Calculated properties

Sc2Ti6O (P-3m1) was studied in r²SCAN, where its magnetic moment equals 0.00 μB/atom.
niobium aluminum boride (Nb₃AlB₈) (P6/mmm) was studied in r²SCAN, where its magnetic moment equals 0.00 μB/atom.
Within r²SCAN, In₄Sb₂S₉ (P3̄c1) is found to have a magnetic moment of 0.00 μB/atom.
Within r²SCAN, K2CdIn7 (P-4m2) is found to have a magnetic moment of 0.00 μB/atom.
FeSi2 (Fm-3m) was studied in r²SCAN, where its magnetic moment equals 0.00 μB/atom.
manganese carbide (Mn₄C) (Pm3̄m) was studied in r²SCAN, where its magnetic moment equals 1.10 μB/atom.
the Ni-Pd-Sn compound NiPd₂Sn₄ (C2/m) was studied in r²SCAN, where its magnetic moment equals 0.00 μB/atom.
Within r²SCAN, the Pa-Ru compound PaRu₂ (Cmmm) is found to have a magnetic moment of 0.00 μB/atom.
Within r2SCAN+rVV10, Sr2ScSbO6 (P21/c) is found to have a magnetic moment of 0.00 μB/atom.
Sb₂Se₃ (P2₁/c) was studied in r2SCAN+rVV10, where its magnetic moment equals 0.00 μB/atom.
zirconium iron germanide (Zr₂FeGe₂) (C2/m) was studied in r²SCAN, where its magnetic moment equals 0.00 μB/atom.
Within r2SCAN+rVV10, β-Zr₂N₂S is found to have a magnetic moment of 0.00 μB/atom.
Within r2SCAN+rVV10, the Fe-Co-Al compound FeCo₄Al (P3m1) is found to have a magnetic moment of 1.61 μB/atom.
Within r2SCAN+rVV10, Cd₅Te₄Se (I4̄) is found to have a magnetic moment of 0.00 μB/atom.
Within r²SCAN, cobalt ruthenium sulfide (CoRuS₄) (P2₁/c) is found to have a magnetic moment of 0.17 μB/atom.
the Ta-Ir-Al compound TaIr₄Al₃ (P4/mmm) was studied in r²SCAN, where its magnetic moment equals 0.00 μB/atom.
Mg6GaGe2 (Immm) was studied in r²SCAN, where its magnetic moment equals 0.00 μB/atom.
Within r2SCAN+rVV10, calcium lanthanum telluride (Ca₄LaTe₅) (I4/mmm) is found to have a magnetic moment of 0.00 μB/atom.
FeVO₄·H₂O (P1̄) was studied in r2SCAN+U, where its magnetic moment equals 0.00 μB/atom.
the Y-Au-Ga compound Y₃Au₄Ga₇ (Immm) was studied in r²SCAN, where its magnetic moment equals 0.00 μB/atom.
barium niobium sulfide (Ba₂NbS₄) (I4/mmm) was studied in r²SCAN, where its magnetic moment equals 0.00 μB/atom.
Within r2SCAN+D4, Ge₂SiSb₃ (C2/m) is found to have a magnetic moment of 0.00 μB/atom.
gold scandium oxide (AuSc₃O₆) (P1̄) was studied in HSE, where its magnetic moment equals 0.00 μB/atom.
Within r²SCAN, the Ca-Y-Tl compound CaYTl (P6₃/mmc) is found to have a magnetic moment of 0.00 μB/atom.